gas-phase dissociation SiF(NHMe) → Si(NHMe) + F by PBE0-D3(BJ)//ωB97X-D3(BJ) (remark: not checked against measurements) => BDE at 0 K 6.10 eV
gas-phase dissociation InMe(OH)2 → In(OH)2 + CH3 by ωB97M-V//ωB97X-D3(BJ) (remark: not checked against measurements) => BDE at 0 K 2.69 eV
cleavage of the SbCl₂–O bond in gas-phase SbOCl₂ by r2SCAN-D4//ωB97X-D3(BJ) (remark: not checked against measurements) => BDE at 0 K 3.14 eV
cleavage of the InCl₂(NH₃)–Cl bond in gas-phase InCl₃(NH₃) by B2GP-PLYP-D3(BJ)//ωB97X-D3(BJ) (remark: not checked against measurements) => BDE at 0 K 3.97 eV
cleavage of the SiH₂Cl–F bond in gas-phase SiH₂FCl by PBE0-D3(BJ)//ωB97X-D3(BJ) (remark: not checked against measurements) => BDE at 0 K 6.32 eV
cleavage of the SiFI₂–F bond in gas-phase SiF₂I₂ by PBE0-D3(BJ)//ωB97X-D3(BJ) (remark: not checked against measurements) => BDE at 0 K 6.17 eV
cleavage of the SiCl₂(OH)–Cl bond in gas-phase SiCl₃(OH) by B2GP-PLYP-D3(BJ)//ωB97X-D3(BJ) (remark: not checked against measurements) => BDE at 0 K 4.72 eV
splitting of WI(g) into atomic tungsten and atomic iodine by CCSD(T)//ωB97X-D3(BJ) (remark: not checked against measurements; includes a large, rough spin-orbit shift; a ground state's spin is unsure) => BDE at 0 K 2.82 eV
gas-phase dissociation c-C4H6F2 → C4H6F (SMILES F[C]1CCC1) + F, parent molecule: 1,1-difluorocyclobutane by PBE0-D3(BJ)//ωB97X-D3(BJ) (remark: not checked against measurements) => BDE at 0 K 5.07 eV
gas-phase dissociation InMe2(acac) → InMe2 + acac, acac: acetylacetonato by PBE0-D3(BJ)//ωB97X-D3(BJ) (remark: not checked against measurements) => BDE at 0 K 3.98 eV
cleavage of the GeHI₂–H bond in gas-phase GeH₂I₂ by r2SCAN-D4//ωB97X-D3(BJ) (remark: not checked against measurements) => BDE at 0 K 3.06 eV
GeF₂(NH₂) → GeF₂ + NH₂ (gas phase) by CCSD(T)//ωB97X-D3(BJ) (remark: not checked against measurements) => BDE at 0 K 1.35 eV
cleavage of the MoF–F bond in gas-phase MoF₂ by ωB97M-V//ωB97X-D3(BJ) (remark: not checked against measurements) => BDE at 0 K 5.26 eV
gas-phase dissociation Mo(O)Me → MoMe + O by CCSD(T)//ωB97X-D3(BJ) (remark: not checked against measurements; some of this molecule's thresholds have a large triples correction) => BDE at 0 K 6.16 eV
the gas-phase dissociation TaOF2 → TaOF + F by PBE0-D3(BJ)//ωB97X-D3(BJ) (remark: not checked against measurements) => BDE at 0 K 6.63 eV
the gas-phase dissociation N(OH) → N + OH by ωB97M-V//ωB97X-D3(BJ) (remark: not checked against measurements) => BDE at 0 K 3.14 eV
gas-phase dissociation CH2=CMeCOOMe → CH3OC(O)CCH2 + CH3, parent molecule: methyl methacrylate by CCSD(T)//ωB97X-D3(BJ) (remark: not checked against measurements) => BDE at 0 K 4.39 eV
the gas-phase dissociation MoCpH(CO)3 → MoCpH(CO)2 + CO by B2GP-PLYP-D3(BJ)//ωB97X-D3(BJ) (remark: not checked against measurements; a ground state's spin is unsure) => BDE at 0 K 2.35 eV
cleavage of the SiI₂–Cl bond in gas-phase SiClI₂ by B2GP-PLYP-D3(BJ)//ωB97X-D3(BJ) (remark: not checked against measurements) => BDE at 0 K 2.95 eV
gas-phase dissociation Hf(MeCp)(NMe2) → Hf(NMe2) + MeCp by r2SCAN-D4//ωB97X-D3(BJ) (remark: not checked against measurements; a ground state's spin is unsure) => BDE at 0 K 4.09 eV
Ru(CO)₂(PF₃) → Ru(CO)₂ + PF₃ (gas phase) by ωB97M-V//ωB97X-D3(BJ) (remark: not checked against measurements) => BDE at 0 K 1.53 eV
gas-phase dissociation PbMe2 → PbMe + CH3 by r2SCAN-D4//ωB97X-D3(BJ) (remark: not checked against measurements) => BDE at 0 K 1.69 eV
the gas-phase dissociation GeEtCl3 → GeCl3 + C2H5 by B2GP-PLYP-D3(BJ)//ωB97X-D3(BJ) (remark: not checked against measurements) => BDE at 0 K 3.26 eV
HfCl₂(NH₂)₂ → HfCl₂(NH₂) + NH₂ (gas phase) by r2SCAN-D4//ωB97X-D3(BJ) (remark: not checked against measurements) => BDE at 0 K 4.43 eV
SiCl(OH)₃ → SiCl(OH)₂ + OH (gas phase) by PBE0-D3(BJ)//ωB97X-D3(BJ) (remark: not checked against measurements) => BDE at 0 K 5.52 eV
C₂F₅CN → C₂F₅ + CN (gas phase), parent molecule: pentafluoropropionitrile by B2GP-PLYP-D3(BJ)//ωB97X-D3(BJ) (remark: not checked against measurements) => BDE at 0 K 4.83 eV
gas-phase dissociation BH3(OMe2) → BH3 + Me2O by CCSD(T)//ωB97X-D3(BJ) (remark: not checked against measurements) => BDE at 0 K 0.79 eV
the gas-phase dissociation SMe → CH3 + S, parent molecule: methanethiyl radical by CCSD(T)//ωB97X-D3(BJ) (remark: not checked against measurements) => BDE at 0 K 3.02 eV
the gas-phase dissociation ZrF3(OH) → ZrF2(OH) + F by PBE0-D3(BJ)//ωB97X-D3(BJ) (remark: not checked against measurements) => BDE at 0 K 6.57 eV
cleavage of the IrO–O bond in gas-phase IrO₂ by r2SCAN-D4//ωB97X-D3(BJ) (remark: not checked against measurements; includes a large, rough spin-orbit shift; a ground state's spin is unsure) => BDE at 0 K 5.78 eV
gas-phase dissociation WOCl4(OMe2) → WCl4(OMe2) + O by ωB97M-V//ωB97X-D3(BJ) (remark: not checked against measurements) => BDE at 0 K 5.69 eV
gas-phase dissociation TiCpF2 → TiF2 + Cp by r2SCAN-D4//ωB97X-D3(BJ) (remark: not checked against measurements) => BDE at 0 K 4.11 eV